According to r2SCAN+rVV10//rev-vdW-DF2, CCHCHCHC_ads on iridium (100) (remark: the same calculation in rev-vdW-DF2 missed its lab check) has a reaction energy of formation from gaseous CH₄ and gaseous H₂ of 4.67 eV. According to optB88-vdW//rev-vdW-DF2, CH₂CH₂OH adsorbed on the MeCp-precovered Rh(111) surface (1.9 MeCp/nm²) (supercell area of 1.57 nm²) (remark: the same calculation in rev-vdW-DF2 missed its lab check on clean surfaces) has an energy of formation from CH₄(g), H₂O(g) and H₂(g) of 1.44 eV. At the r2SCAN+rVV10//rev-vdW-DF2 level, CH₂CH₂OH adsorbed on the Mo(110) surface precovered with 3.6 × 10^14 PF₃/cm² (supercell area of 1.12 nm²) (remark: the same calculation in rev-vdW-DF2 missed its lab check on clean surfaces) shows an energy of formation from CH₄(g), H₂O(g) and H₂(g) of 0.65 eV and an E_ads − E_ads(clean surface), positive if weaker of -0.26 eV. At the RPBE//rev-vdW-DF2 level, F-precovered Ru(0001) (11.8 F per nm²) with adsorbed CH₂OH (supercell area of 1.02 nm²) (remark: the same calculation in rev-vdW-DF2 missed its lab check on clean surfaces; the layer rearranges into a higher form than its reference, and a lower one may exist) shows an energy of formation from CH₄(g), H₂O(g) and H₂(g) of 2.29 eV and an E_ads − E_ads(clean surface), positive if weaker of 0.58 eV.